* Si$_{3}$Ge in the P-4m2 structure with 6.25% substitution of Ge by Se (7.5×10²⁰ cm⁻³), ordered alloy, periodically repeated neutral dopants, lattice constants fixed at the undoped r2SCAN values, no SOC: TASK on r2SCAN geometries (remark: not checked against measurements; its carriers are neither clearly free nor bound) ΔE$_{VBM}$ (doped minus undoped, host cores aligned) -0.109 eV, band-unfolding weight of the VBM state 97 %, Se character of the VBM 2.0 %
* pseudomorphic Al0.25Ga0.75N on GaN(0001), N atom (bonded to 1 Al at 1.90 Å and 3 Ga at 1.94 to 1.97 Å; 3.2 Å from the defect's centre; 1.6 Å into the Al0.25Ga0.75N from the interface at the N face (000-1) of GaN) at an N vacancy (charge +1; 1.6 Å into the Al0.25Ga0.75N from the interface at the N face (000-1) of GaN) in a stack: r2SCAN ΔSCF on HSE06 geometries (remark: atoms' shifts narrowly missed their lab check; one small model of the interface; the alloy is an ordered stand-in) N 1s binding energy shift with respect to the same atom without the defect 0.39 eV
* TiSi$_{2}$ in #63, vacancy-mediated Be diffusion, Si-site substitution plus Si vacancy, a < c < b cell convention, element-rich limits at the elemental phases or spontaneous vacancy onset, ignoring other compounds: optB86b-vdW on r2SCAN geometries (remark: the same calculation in r2SCAN missed its lab check; diffusion in real samples may be far faster) activation energy of diffusion with equilibrium vacancies, Ti-rich 1.18 eV, activation energy of diffusion with equilibrium vacancies, Si-rich 2.03 eV
* amorphous oxide of Ga and Zn in the atomic ratio 2:1, metal atom (of those within 4 Å) whose 1s level changes most at interstitial H (charge +1): r²SCAN (remark: such values missed their lab check; a learned potential made the glass; some sites include a lasting rearrangement of the glass) upper end of the range of unsigned ⁷¹Ga quadrupole couplings C_Q at 19 such gallium sites 32.5 MHz, 1σ spread of the ⁷¹Ga NQCC (C_Q, absolute value) across 19 Ga-occupied sites 6.4 MHz, mean absolute quadrupolar coupling constant C_Q (e²qQ/h) of ⁷¹Ga over the 14 sites with 4 O neighbours 18.2 MHz, mean absolute quadrupolar coupling constant C_Q (e²qQ/h) of ⁷¹Ga over the 4 sites with 5 O neighbours 18.1 MHz
* wurtzite AlN in P63mc, Be on Al's site next to a vacancy of Al, charge -1, spin 3/2, about Cs symmetry, nucleus: Be with 4 N at 1.76 to 1.83 Å, part of the defect, 1.76 Å from the atom with the most spin: HSE06 (remark: a state with opposed spins is lower; the ground state is unsure) ⁹Be isotropic hyperfine interaction constant a 1.40 MHz, axial component b of the beryllium-9 hyperfine tensor (A∥ = A$_{iso}$ + 2b) -0.34 MHz, e²qQ/h (⁹Be) -0.15 MHz, spin density integrated over the atom's Voronoi cell -0.006 electrons, s-orbital spin population in the atom's PAW sphere -0.003 electrons, site-projected net spin of p character (PAW sphere) -0.007 electrons
* In-Ga-Zn oxide (amorphous, 3:2:1 metal atomic ratio), O atom (bonded to 2 In, 1 Ga and 1 Zn; to 1 In, 1 Ga and 2 Zn without the defect; 3.52 Å from the defect) at interstitial H (charge -1; as a hydroxyl; nearest metals Ga at 2.4 Å, In at 2.8 Å, Zn at 2.9 Å, Zn at 3.0 Å and Ga at 3.6 Å): r²SCAN (remark: such values missed their lab check; a learned potential made the glass; it may ionize in a larger cell; metals trap two of the electrons, and in HSE06 such forms are almost never as stable as charge +1; includes a lasting rearrangement of the glass) ¹⁷O quadrupolar coupling constant C_Q 1.03 MHz, asymmetry parameter of the nuclear quadrupole interaction 0.89
* non-crystalline Al$_{2}$O$_{3}$ with 7.2 F atoms per square nanometre, ligand transfer F* + Al(C2H5)3 → C2H5* + AlF(C2H5)2, which hands C2H5 to a top Al atom (originally bonded to 2 O and 2 F), cell area 1.11 nm²: ωB97M-V//r2SCAN+rVV10 (remark: r2SCAN+rVV10 missed its lab check on barriers; a higher saddle may lie on the way; one patch of a glass that a learned potential made; the surface is metastable, as it has a lower form) activation energy E$_{a}$, referenced to the adsorbed state 0.60 eV, energy of the transition state relative to the isolated reactants -1.18 eV, reverse activation barrier relative to the adsorbed products 0.19 eV
* gas-phase ligand exchange between TaH$_{3}$Br$_{2}$ and SiH$_{4}$ to form TaH$_{4}$Br and SiH$_{3}$Br: ωB97X-D3(BJ) activation entropy ΔS‡ at 298 K and 1 bar for the singlet pathway from isolated reactants -164.9 J/(mol K), vibrational zero-point component of Δ‡H on the singlet PES referenced to the separated reactants 14.9 kJ/mol
* reaction Al(EtCp)I* → AlI* + (EtCp)* on Al/Ir-terminated IrAl(110): harmonic transition-state theory on rev-vdW-DF2 (remark: this method missed its lab check on barriers; an adsorbate's ring lies on the surface, and has nearly left its metal) decadic logarithm of the forward rate coefficient in s⁻¹ at 200 °C 10.4, decadic logarithm of the forward rate coefficient in s⁻¹ at 300 °C 10.9, decadic logarithm of the forward rate coefficient in s⁻¹ at 400 °C 11.3
* Si(100)-(2×1) with coadsorbed OH and H (one pair per dimer, all OH along one edge of the dimer row), band of the N-C stretch of CH2 bonded to C and N (mixed with the N-C stretch of CH3 bonded to N; the higher in wavenumber of 2 such; 2 modes per cell) at the reacting site after the step O-H* + Hf(NEtMe)4 → O-Hf(NEtMe)3* + HNEtMe, simulation cell of 1.2 nm²: rev-vdW-DF2 (remark: the product may have lower forms) average length of the stretching bonds 1.469 Å
* 4H-SiC in #186, nearest-neighbor Ti$_\text{Si}$–Be$_\text{Si}$ pair, Si(h) and Si(k) sites, total magnetization 1 μ_B (q = -1) and 0 μ_B (q = -2): HSE06 (remark: such values missed their lab check) relaxation energy in charge state -1, from the equilibrium geometry of charge state -2 0.39 eV, Huang–Rhys factor for lattice relaxation after the charge-state change -2 → -1, evaluated in charge state -1 6.6, effective phonon energy at charge -1, -1/-2 configuration coordinate 52 meV, relaxation energy in charge state -2, from the equilibrium geometry of charge state -1 0.71 eV, Huang–Rhys factor for lattice relaxation after the charge-state change -1 → -2, evaluated in charge state -2 9.2, effective phonon energy at charge -2, -1/-2 configuration coordinate 74 meV
* magnesium at the coincidence-lattice interface of iridium (111) with the (0001) face of β-phase Si$_{3}$N$_{4}$, one solute atom per 1.60 nm², with Si$_{3}$N$_{4}$ strained 3.2% and 3.2% to fit a 25:3 surface-cell match at 30° rotation: RPBE (remark: the same calculation in r2SCAN missed its lab check; an idealized interface, with no sites tried inside the Si3N4; the fracture surfaces are metastable; includes a transfer of charge that parted faces wouldn't have) Rice-Wang embrittlement energy per solute atom, signed negative for embrittlers and positive for cohesion enhancers, solute ending up on the Si$_{3}$N$_{4}$ fracture surface 0.73 eV